DFT results

formula	system	theory	remark	switching barrier [meV per 5-atom cell]
α-In2Se3-type In2S3 monolayer	εxx = εyy = -4%, uniform P → −P switching in a fixed cell	DFT (r2SCAN)	not checked against measurements	11.23
α-In2Se3-type Ga2Se3 monolayer	uniform polarization reversal at fixed lattice	DFT (PBEsol)	not checked against measurements	81.69
α-In2Se3-type Ga2S3 monolayer	uniform polarization reversal at fixed lattice	r2SCAN+rVV10	not checked against measurements	92.32